{"compound": "magnesium titanate", "space_group": "P4mm, no. 99", "method": "PBEsol0", "computed lowest direct band-gap energy E_dir [eV]": 5.727, "experiment": "MgTiO3 (R-3): band gap = 3.7 eV (298 K)"}
{"compound": "SnZnO₂", "space_group": "Pmma, no. 51", "method": "HSE06 hybrid DFT", "computed lowest direct band-gap energy E_dir [eV]": 0.679}
{"compound": "CdZn₃S₃Se", "space_group": "Pm, no. 6", "system": "+1% equibiaxial strain in (001)", "method": "PBEsol+D3", "computed lowest direct band-gap energy E_dir [eV]": 1.478}
{"compound": "cubic perovskite rubidium zinc fluoride", "system": "+0.5% equibiaxial strain in (111)", "method": "HSE06@PBE", "computed lowest direct band-gap energy E_dir [eV]": 6.991}